Simulation summary

formula	space group	system	functional	result
CdFr2H4	I4/mmm	strained +1.8% in shear between [001] and [110]	HISS	theoretical band gap 2.6 eV
Al5P4As	I-4	-	r2SCAN meta-GGA	lowest optical phonon at the zone centre (negative if imaginary) 148.6 cm⁻¹; mean lattice thermal conductivity at 300 K 49.04 W/(m K); lattice thermal conductivity across the c axis at 300 K 49.31 W/(m K); lattice thermal conductivity along the c axis at 300 K 48.49 W/(m K); mean lattice thermal conductivity at 300 K with a single isotope of each element 49.04 W/(m K)
IrSnF6	R-3	-	GGA-PBEsol	bulk modulus 18 GPa
MgYAg2	Fm-3m	-	SCAN+rVV10	volume 21 Å³ per atom
MgCu4S3Te2	R3m	-	r2SCAN meta-GGA	density of states within about 0.2 eV of the Fermi level 0.735 states/eV per atom
RuPtGaAl	F-43m	-	r2SCAN meta-GGA	density of states within about 0.2 eV of the Fermi level 0.331 states/eV per atom; mean Fermi velocity 4.469 10⁵ m/s; Drude plasma energy (mean over directions) 4.581 eV; resistivity times mean free path, ρλ (mean over directions) 17.85 10⁻¹⁶ Ω m²
wurtzite beryllium selenide	-	-	PBEsol on HSE06 bands + SOC	hole mobility at 300 K (mean over directions) 361.2 cm²/(V s); hole mobility at 300 K (in the basal plane) 447.4 cm²/(V s); hole mobility at 300 K (along c) 188.9 cm²/(V s)
BiZnBr	Cmcm	-	HSE06+D3(BJ)	electron effective mass 0.08 electron masses